Computed values

Task: estimate the DFT-LDA result for Al4AsSb3 (space group Pmm2) (remark: doubtful).
Answer: hole mass (harmonic mean over directions) 0.173 m_e

Task: estimate the PBEsol+D3(BJ) result for MgHg3Te4 (space group P-4m2) (remark: without LO-TO splitting).
Answer: top optical phonon 268 cm⁻¹

Task: estimate the PET-OMat-S (machine-learned potential) result for Rb2KInBr4 (space group P2/m).
Answer: energy of formation -1.60 eV per atom

Q: What does HSE06 hybrid DFT give for Y2ScInN4 (space group Pmm2) (-3.6% uniaxial strain along [001])?
A: The calculated band gap is 1.73 eV.

Q: What does PET-OMat-S+D3(BJ) (machine-learned potential) give for Sc2YAl2N5 (space group R3m) (+3% biaxial strain in the (0001) plane, other dimensions held) (remark: without LO-TO splitting)?
A: The top optical phonon is 659 cm⁻¹.

Task: estimate the PET-OMat-S (machine-learned potential) result for KGeSb (space group R3m).
Answer: elastic constant C44 13.11 GPa, Poisson's ratio (Hill average) 0.241, longitudinal speed of sound in a polycrystal 3.397 km/s, transverse speed of sound in a polycrystal 1.984 km/s and elastic Debye temperature 203.7 K

Q: What does G0W0+BSE give for ScInAlN3 (space group P3m1) (+2% biaxial strain in the (0001) plane)?
A: The refractive index at 589 nm with excitons is 2.891.

Q: What does HSE06 hybrid DFT give for PbCu2O3 (space group Cmmm)?
A: The bulk modulus is 106 GPa.

Q: What does r2SCAN meta-GGA give for Sn2PbSiO8 (space group Imm2)?
A: The mean electron mass is 0.21 electron masses.

Task: estimate the r2SCAN meta-GGA result for Ta2SiGe3 (space group P3m1).
Answer: energy of formation 0.71 eV per atom

Task: estimate the HSE06 hybrid DFT result for CsPdO6Br (space group P312) (on the lattice of CsPdO6I) (remark: without LO-TO splitting).
Answer: top optical phonon 666 cm⁻¹

Q: What does DFT-LDA give for Fe3Ni3Ga2 (space group Fmmm)?
A: The density of states within about 0.4 eV of the Fermi level is 1.036 states/eV per atom, the spin polarisation near the Fermi level is -59.04 % and the largest spin moment on one atom is 2.473 μB.

Q: What does DFT (PBEsol) give for CrNi2Pd (space group P4/mmm)?
A: The net moment is 0.55 μB per atom.

Task: estimate the r²SCAN+rVV10 result for ZrPt2SSe5 (space group Cm).
Answer: hole mass (harmonic mean over directions) 0.583 m_e

Q: What does PET-OMat-S+D3(BJ) (machine-learned potential) give for ScInS3 (space group Cmc21) (remark: without LO-TO splitting)?
A: The top optical phonon is 363 cm⁻¹.

Task: estimate the DFT (PBEsol) result for Cs2Ac2SeS3 (space group Pm).
Answer: transverse speed of sound in a polycrystal 1.883 km/s and elastic Debye temperature 191.4 K